Computed values

InBPAs in Pmm2 / PBEsol+D3(BJ) (remark: doubtful: it includes the strain energy of another functional's geometry) / formation energy 0.15 eV per atom
Bi2Sb2Se3STe2 in Cm, monoclinic / r²SCAN+rVV10 (remark: doubtful: it includes the strain energy of another functional's geometry) / formation energy -0.26 eV per atom
PtAuNi2Si4 in Pm, monoclinic / revPBE / formation energy -0.27 eV per atom
TiNbPt4Al2 in P4/mmm, tetragonal / revTPSS (remark: doubtful: it includes the strain energy of another functional's geometry) / formation energy -0.78 eV per atom
Pb2GeSiO8 in Cmm2, orthorhombic / DFT (LDA) (remark: doubtful: it includes the strain energy of another functional's geometry) / formation energy -1.75 eV per atom
ReSSe in R3m, rhombohedral / optB88-vdW / formation energy -0.27 eV per atom
HgZnSSe in P3m1, trigonal / WC / formation energy -0.44 eV per atom
Ga7As6Sb in R3m, rhombohedral / PET-OMAD-S (machine-learned potential) / formation energy -0.27 eV per atom
SnSiO4 in Cc, monoclinic / r²SCAN+rVV10 (remark: doubtful: it includes the strain energy of another functional's geometry) / formation energy -2.22 eV per atom
L10 NiFe, P4/mmm symmetry prior to optimization / PET-OMat-S (machine-learned potential) / formation energy -0.06 eV per atom
FeCoNi in Pmm2, orthorhombic / SevenNet-l3i5 (machine-learned potential) / formation energy -0.03 eV per atom
V4AlS8 in F-43m / DFT-PBE / formation energy -0.99 eV per atom